{"formula": "Bi2S2Te", "sg": "#160", "xc": "HSE06", "calculated least direct gap [eV]": 0.96}
{"formula": "scheelite-type barium molybdate", "sg": "#88", "xc": "r2SCAN+rVV10", "density [g/cm³]": 5.00, "energy above competing phases [meV/atom]": -92, "cohesive energy [eV/atom]": 6.06, "lab value": "density = 4.975 g/cm³ (298 K)"}
{"formula": "Cu8Ge4Mg4NTe15(20-1) surface", "sg": "#8", "xc": "r2SCAN", "surface energy [J/m2]": 0.38}
{"formula": "Nb2Ta3Ti", "sg": "#65", "xc": "PBEsol", "bulk modulus [GPa]": 181}
{"formula": "2H-zinc sulfide", "xc": "r2SCAN", "energy of formation [eV/atom]": -0.98, "lab value": "ZnS (zincblende, F-43m): formation enthalpy = -206 kJ/mol (298.15 K)"}
{"formula": "K2U3Te4O18", "sg": "P-1", "xc": "r2SCAN+rVV10", "shear modulus [GPa]": 32, "Young's modulus [GPa]": 79}
{"formula": "CaHf3N4", "sg": "#221", "xc": "r2SCAN", "net moment [μB/atom]": 0.00}
{"formula": "B2Ir3Y", "sg": "#191", "xc": "r2SCAN", "bulk modulus [GPa]": 264}
{"formula": "lithium niobite (LiNbO2)", "xc": "r2SCAN+rVV10", "energy of formation [eV/atom]": -2.65}
{"formula": "Ba2HfO4", "sg": "I4/mmm", "xc": "r2SCAN", "energy of formation [eV/atom]": -3.42}
{"formula": "Ca3Ti2O7", "sg": "Cmc21", "xc": "r2SCAN", "static permittivity": 72.0, "lab value": "static permittivity = 46 (ceramic, at 2.69 GHz)"}
{"formula": "Ca2O8Pt3(0001) surface", "sg": "#166", "xc": "HSE06, as a correction to r2SCAN+rVV10", "ionisation energy by HSE06 [eV]": 4.01, "electron affinity by HSE06 [eV]": 1.09}
{"formula": "Al2Cu2S3Te", "sg": "#5", "case": "bromine at an interstitial site", "xc": "r2SCAN, against HSE06's band edges", "defect's donor level, below the conduction-band bottom [eV]": 1.70, "defect's acceptor level, above the valence-band top [eV]": 0.68, "defect's deepest level, from the nearer band edge [eV]": 0.68}
{"formula": "Gd2O4Sr", "sg": "#62", "case": "bromine at an interstitial site", "xc": "r2SCAN", "change of the cell's net moment with one Br atom added [μB]": 1}
{"formula": "Cd4ZnS5", "sg": "R3m", "xc": "HSE06 with spin-orbit coupling where it matters, averaged at 300 K", "mean hole mass in HSE06 [mₑ]": 1.13}
{"formula": "Mg5Tc2", "sg": "P63/mmc", "xc": "r2SCAN", "shear modulus [GPa]": 33, "Young's modulus [GPa]": 83}
{"formula": "PrGeBi", "sg": "Cmcm", "xc": "r2SCAN+rVV10", "mean linear thermal expansion at 300 K in the full quasi-harmonic approximation by r2SCAN [10⁻⁶/K]": 12.9, "share of the positive part of the expansion at 300 K that modes with a negative Grüneisen parameter cancel, by r2SCAN [%]": 0.00}
{"formula": "AgHoTe2", "sg": "#113", "xc": "r2SCAN", "energy of formation [eV/atom]": -1.08}
{"formula": "In26N27Pd", "sg": "#216", "xc": "HSE06", "energy of formation [eV/atom]": 0.16}
{"formula": "wolframite-type scandium tantalate", "xc": "DD-RSH-CAM with spin-orbit coupling", "calculated excess of the least direct gap over the band gap by DD-RSH-CAM [eV]": 0.00}
{"formula": "NaTb3Se4", "sg": "Pm-3m", "xc": "r2SCAN+rVV10", "volume [Å³/atom]": 23.9}
{"formula": "MgRhTi", "sg": "#129", "case": "compare: mixture", "xc": "RPBE", "band gap in RPBE [eV]": 0.00}
{"formula": "Cu2ErIn", "sg": "#225", "xc": "r2SCAN", "density [g/cm³]": 9.73, "energy above competing phases [meV/atom]": 31, "states at Fermi level [per eV per atom]": 0.32}
{"formula": "Mg4ZrN4", "sg": "P-1", "case": "interstitial H", "xc": "r2SCAN", "volume that one added H atom takes up [Å³]": 2.7, "change of the cell's net moment with one H atom added [μB]": 0.93}
{"formula": "CuGaSSe", "sg": "#24", "xc": "r2SCAN+rVV10", "density [g/cm³]": 5.09, "energy above competing phases [meV/atom]": 8, "cohesive energy [eV/atom]": 3.85}
{"formula": "CrHo3O6", "sg": "#148", "xc": "HSE06", "remark": "4f levels left out", "calculated least direct gap [eV]": 5.07}
{"formula": "CaLaNbO6Sr", "sg": "#7", "xc": "HSE06", "calculated band gap [eV]": 5.15}
{"formula": "Ca2FeO6Te", "sg": "#14", "xc": "r2SCAN+U", "net moment [μB/atom]": 0.00}
{"formula": "SSe4Zn5(130) surface", "sg": "#82", "xc": "r2SCAN+rVV10", "surface energy [J/m2]": 0.74}
{"formula": "CGe15O56Sc16", "sg": "#166", "xc": "r2SCAN", "net moment [μB/atom]": 0.00}
{"formula": "In4SbP3", "sg": "Amm2", "xc": "r2SCAN+rVV10", "shear modulus [GPa]": 30, "Young's modulus [GPa]": 77}
{"formula": "Pd8CuAu2", "sg": "C2/m", "xc": "r2SCAN", "energy of formation [eV/atom]": -0.05}